First-principles data

Within r2SCAN+rVV10, the band of the free N-H stretch of hydrogen-bonded NH2 bonded to Si (the lower in wavenumber of 2 such; one mode per cell) at the reacting site after the step N-HfCl(NH2)2* + NH3 → N-Hf(NH2)3* + HCl (earlier: HfCl4 binds at N-H and loses Cl as HCl, then NH3 replaces the grafted group's Cl with NH2, releasing HCl (twice)) on NH2/NH-terminated β-Si3N4(0001) (6.0 NH2 nm⁻², 6.0 NH nm⁻²) (1.5 nm² cell) (remark: the product may have lower forms) is found to have a mean length of the stretching bonds of 1.015 Å and a Cartesian force constant between the bond's two atoms (along the bond) of 40.6 eV/Å². In2O3 (cubic, Ia-3) with 4.17% Se occupancy of the O sublattice (1.9×10²¹ cm⁻³) (periodic array of neutral dopants, at the undoped r2SCAN lattice, no spin-orbit coupling) was studied in LAK on r2SCAN geometries (remark: not checked against measurements), where its band velocity relative to the undoped band's (corrected for the array's band folding, conduction band, at the level that one electron per dopant would reach) equals 0.99, its spectral weight kept by the unfolded band (conduction band, at the level that one electron per dopant would reach) equals 92 %, its share of the band on Se (conduction band, at the level that one electron per dopant would reach) equals 3.0 % and its share of the band on the replaced atom before doping (conduction band, at the level that one electron per dopant would reach) equals 1.9 %. Within rev-vdW-DF2//r2SCAN+rVV10, C2H4 adsorbed on bare β-Ga2O3(010) (coverage 0.73 per nm², intact) (remark: the surface is metastable, as it has a lower form; a bond of the surface opens) is found to have an adsorption energy (negative if bound) of -1.87 eV. Within HSE06 on r2SCAN geometries, an O atom (bonded to 3 In and 1 Zn; 3.23 Å from the defect) at an O vacancy with one H 4.4 Å away (charge -1; as H on metal; the missing O was bonded to 3 In; the metals nearest to the vacant site are In at 1.5 Å, In at 2.2 Å, Ga at 2.5 Å, In at 2.7 Å and In at 3.5 Å) in amorphous multicomponent oxide with In, Ga and Zn cations in a mole ratio of 3:1:2 (remark: such values missed their lab check; a learned potential made the glass; it may ionize in a larger cell; metals trap two of the electrons, and in HSE06 such forms are almost never as stable as charge +1; includes a lasting rearrangement of the glass) is found to have a quadrupole coupling C_Q of ¹⁷O of 2.36 MHz. Within rev-vdW-DF2, the reaction TiF2* → TiF* + F* on Al-terminated γ-TiAl(110) precovered with 17.5 Al per nm² (1.37 nm² cell) (remark: this method puts whole depositions too far uphill) is found to have a reaction energy (each species adsorbed separately) of 0.09 eV. A Ga atom (neighbours O at 1.82, 1.84, 1.86 and 1.87 Å; nearest metal Zn at 2.87 Å) in amorphous gallium zinc oxide with an atomic Ga:Zn ratio of 1:5 (defect-free, quenched sample 7) was studied in r2SCAN ΔSCF (remark: not checked against measurements; a learned potential made the glass), where its core-level Ga 2p binding-energy shift (relative to its element's mean in the defect-free film) equals 0.19 eV. Within PBE0-D3(BJ)//ωB97X-D3(BJ), the reactant-side complex (gas-phase insertion, Nb(CH3)3Cl2 + SiCl2 → Nb(SiCl3)(CH3)3Cl) (singlet) (remark: not checked against measurements) is found to have an enthalpy at 298 K relative to the separated reactants of -30.3 kJ/mol. Within HSE, a Sr_Hf center in monoclinic HfO2 (charge -1, spin 1/2, about C1 symmetry, nucleus: Hf with 7 O at 2.02 to 2.43 Å, 2.02 Å from the atom with the most spin) (remark: this charge is never the stable one) is found to have a net spin on the atom (in its Voronoi cell) of -0.016 electrons, a net s spin on the atom (in its PAW sphere) of -0.001 electrons, a net p spin on the atom (in its PAW sphere) of -0.001 electrons and a net d spin on the atom (in its PAW sphere) of -0.015 electrons.